Calculated properties

At the r²SCAN+U level, MgFeMo2O8 [P1] shows a formation energy of -2.1 eV per atom. According to r²SCAN+rVV10, 1T-tantalum carbosulfide [P-3m1, no. 164] has a formation energy of -1.1 eV per atom. According to r2SCAN, Mn1 O6 Sr2 W1 [C2/c, no. 15] has a formation energy of -2.8 eV per atom. At the r2SCAN level, Ba1 Fe2 N2 [Ibam, no. 72] shows a formation energy of -0.4 eV per atom. At the r2SCAN level, SrAlPbH [P3m1] shows a formation energy of -0.5 eV per atom. According to r2SCAN, Cu1 La1 Rh3 Si1 [P-6m2, no. 187] has a formation energy of -0.7 eV per atom. At the r2SCAN level, La1 Rh1 Zn2 [Pnma, no. 62] shows a formation energy of -0.6 eV per atom. According to PBE, Al2 Fe15 Lu2 [R-3m, no. 166] has a formation energy of -0.1 eV per atom. At the r2SCAN level, ScFeC2 [P4/nmm] (no spin) shows a formation energy of -0.2 eV per atom. According to r2SCAN, Ce1 Nb2 O6 [Cmmm, no. 65] has a formation energy of -3.2 eV per atom. According to r²SCAN+rVV10, Cl3 I1 Sr2 [R3m, no. 160] has a formation energy of -2.7 eV per atom. According to r2SCAN, Co6 Ni1 Pt1 [Fm-3m, no. 225] has a formation energy of 0.0 eV per atom. At the r2SCAN level, Au2 Ga2 La1 [P4/nmm, no. 129] (spin-paired calculation) shows a formation energy of -0.8 eV per atom. According to r2SCAN, As2 Ba1 Fe1 Ti1 [P3m1, no. 156] has a formation energy of -0.8 eV per atom. According to r2SCAN, WRe2B [Pnma] has a formation energy of -0.2 eV per atom. According to r²SCAN+rVV10, Co(OH)Cl [P63mc] has a formation energy of -1.1 eV per atom.